Simulation summary

Q: What does r2SCAN+rVV10 give for a film of Zn (0001) (P6<sub>3</sub>/mmc) on BaMg<sub>2</sub>Sb<sub>2</sub> (0001) (P-3m1)?
A: The shortest film–substrate distance is 2.81 angstrom and the interfacial dipole energy is 0.540 eV.

Task: estimate the r2SCAN+rVV10 result for a film of SnS<sub>2</sub> (0001) (P-3m1) on Si (111) (Fd-3m).
Answer: shortest film–substrate distance 2.15 angstrom

Task: estimate the r2SCAN+rVV10 result for a film of Al (110) (Fm-3m) on CaCd<sub>2</sub>P<sub>2</sub> (10-11) (P-3m1), lattice match 3.
Answer: shortest film–substrate distance 2.47 angstrom and interfacial dipole energy 0.950 eV

Q: What does r2SCAN+rVV10 give for a film of In (110) (I4/mmm) on LaP (100) (Fm-3m)?
A: The shortest film–substrate distance is 2.59 angstrom and the interfacial dipole energy is 0.629 eV.

Q: What does r2SCAN+rVV10 give for a film of Zn (0001) (P6<sub>3</sub>/mmc) on Rb<sub>2</sub>Se (111) (Fm-3m)?
A: The shortest film–substrate distance is 2.72 angstrom and the interfacial dipole energy is 2.78 eV.

Q: What does r2SCAN+rVV10 give for a film of Ag (111) (Fm-3m) on Al<sub>4</sub>CO<sub>4</sub> (110) (Cmc2<sub>1</sub>)?
A: The shortest film–substrate distance is 2.25 angstrom and the interfacial dipole energy is -0.153 eV.

Task: estimate the r2SCAN+rVV10 result for R-3m Y2C(10-14) on Pnma ScAlO3(100).
Answer: shortest film–substrate distance 2.25 angstrom and interfacial dipole energy -0.193 eV

Q: What does r2SCAN+rVV10 give for a film of MgB<sub>2</sub> (10-10) (P6/mmm) on InN (0001)A (P6<sub>3</sub>mc)?
A: The shortest film–substrate distance is 1.49 angstrom and the interfacial dipole energy is -0.593 eV.

Task: estimate the r2SCAN+rVV10 result for a film of Mo<sub>2</sub>GaC (0001) (P6<sub>3</sub>/mmc) on MgGeP<sub>2</sub> (110) (I-42d).
Answer: shortest film–substrate distance 2.40 angstrom and interfacial dipole energy 0.406 eV

Q: What does r2SCAN+rVV10 give for a film of Se (10-10) (P3<sub>1</sub>21) on B (10-11) (R-3m)?
A: The shortest film–substrate distance is 1.98 angstrom and the interfacial dipole energy is -0.0349 eV.

Q: What does r2SCAN+rVV10 give for a film of Pt (110) (Fm-3m) on LaFeO<sub>3</sub> (100) (Pnma)?
A: The shortest film–substrate distance is 1.97 angstrom and the interfacial dipole energy is 0.439 eV.

Q: What does r2SCAN+rVV10 give for a film of MnPt (001) (P4/mmm) on CaSe (100) (Fm-3m)?
A: The shortest film–substrate distance is 2.83 angstrom and the interfacial dipole energy is 1.75 eV.

Q: What does r2SCAN+rVV10 give for a film of Ag (100) (Fm-3m) on LaOBr (001) (P4/nmm)?
A: The shortest film–substrate distance is 3.17 angstrom and the interfacial dipole energy is 0.662 eV.

Q: What does r2SCAN+rVV10 give for a film of Pt (100) (Fm-3m) on SiB<sub>3</sub> (110) (Imma), lattice match 2?
A: The shortest film–substrate distance is 2.07 angstrom and the interfacial dipole energy is 1.58 eV.

Task: estimate the r2SCAN+rVV10 result for a film of Pt (110) (Fm-3m) on BiVO<sub>4</sub> (11-1) (C2/c).
Answer: shortest film–substrate distance 2.03 angstrom and interfacial dipole energy 0.805 eV

Q: What does r2SCAN+rVV10 give for Fm-3m Ag(111) on I4/mmm Ca2ZnN2(001)?
A: The shortest film–substrate distance is 2.54 angstrom and the interfacial dipole energy is 2.31 eV.

Task: estimate the r2SCAN+rVV10 result for Fm-3m Ag(100) on Pnma CaSnO3(010).
Answer: shortest film–substrate distance 2.28 angstrom and interfacial dipole energy -0.278 eV

Task: estimate the r2SCAN+rVV10 result for a film of Ni<sub>5</sub>Ge<sub>3</sub> (100) (C2) on BaMg<sub>2</sub>Sb<sub>2</sub> (10-11) (P-3m1).
Answer: shortest film–substrate distance 2.44 angstrom and interfacial dipole energy 1.55 eV

Q: What does r2SCAN+rVV10 give for R-3m Ba2NF(10-14) on Fd-3m ZnCr2O4(100)?
A: The shortest film–substrate distance is 1.73 angstrom and the interfacial dipole energy is -3.12 eV.

Q: What does r2SCAN+rVV10 give for a film of Rh (110) (Fm-3m) on CoSb<sub>3</sub> (110) (Im-3)?
A: The shortest film–substrate distance is 2.47 angstrom.

Q: What does r2SCAN+rVV10 give for a film of Ag (111) (Fm-3m) on GeSe (100) (Pnma)?
A: The shortest film–substrate distance is 2.65 angstrom and the interfacial dipole energy is 0.217 eV.

Q: What does r2SCAN+rVV10 give for a film of GaAsO<sub>4</sub> (0001) (P3<sub>1</sub>21) on SiC<sub>2</sub>N<sub>4</sub> (111) (Pn-3m)?
A: The shortest film–substrate distance is 1.64 angstrom.

Q: What does r2SCAN+rVV10 give for a film of CoPt (001) (P4/mmm) on MnS (100) (Fm-3m)?
A: The shortest film–substrate distance is 2.48 angstrom and the interfacial dipole energy is 1.37 eV.

Task: estimate the r2SCAN+rVV10 result for a film of TaO<sub>2</sub> (100) (P4<sub>2</sub>/mnm) on SnSe<sub>2</sub> (0001) (P-3m1).
Answer: shortest film–substrate distance 2.38 angstrom and interfacial dipole energy -0.851 eV

Q: What does r2SCAN+rVV10 give for a film of Zr<sub>5</sub>Te<sub>4</sub> (110) (I4/m) on La<sub>2</sub>SiO<sub>5</sub> (10-1) (P2<sub>1</sub>/c)?
A: The shortest film–substrate distance is 2.11 angstrom and the interfacial dipole energy is 1.10 eV.

Task: estimate the r2SCAN+rVV10 result for Pm-3m HfIr3(111) on P63/mmc BaAgSb(0001).
Answer: shortest film–substrate distance 3.14 angstrom and interfacial dipole energy 3.33 eV

Task: estimate the r2SCAN+rVV10 result for a film of Co (111) (Fm-3m) on GaN (0001)A (P6<sub>3</sub>mc).
Answer: shortest film–substrate distance 1.79 angstrom and interfacial dipole energy -0.495 eV

Q: What does r2SCAN+rVV10 give for a film of Sr<sub>2</sub>Si (100) (Pnma) on Si (100) (Fd-3m)?
A: The shortest film–substrate distance is 2.37 angstrom and the interfacial dipole energy is -2.51 eV.

Q: What does r2SCAN+rVV10 give for a film of Mg (0001) (P6<sub>3</sub>/mmc) on MgO<sub>2</sub>H<sub>2</sub> (0001) (P-3m1)?
A: The shortest film–substrate distance is 3.13 angstrom and the interfacial dipole energy is 0.575 eV.

Task: estimate the r2SCAN+rVV10 result for a film of Al (100) (Fm-3m) on BaSnO<sub>3</sub> (100) (Pm-3m).
Answer: shortest film–substrate distance 1.89 angstrom and interfacial dipole energy 1.66 eV

Q: What does r2SCAN+rVV10 give for P6322 Ni3N(0001) on R-3m Bi2Te3(0001)?
A: The shortest film–substrate distance is 2.54 angstrom and the interfacial dipole energy is 1.10 eV.

Task: estimate the r2SCAN+rVV10 result for a film of Zn (0001) (P6<sub>3</sub>/mmc) on AlGa<sub>3</sub>N<sub>4</sub> (010) (Cm) [wurtzite (11-20)].
Answer: shortest film–substrate distance 1.93 angstrom and interfacial dipole energy -0.178 eV